TiCo6Ge6 (space group P6/mmm) | DFT-PBEsol | bulk modulus: 194 GPa
Li7Cu (space group No. 225) | DFT-PBEsol | bulk modulus: 19 GPa
NdRu2AsP (space group No. 107) | PET-OMat-S (machine-learned potential) | bulk modulus: 109 GPa
Pb3MgO (space group No. 221) | HSEsol+SOC | bulk modulus: 59 GPa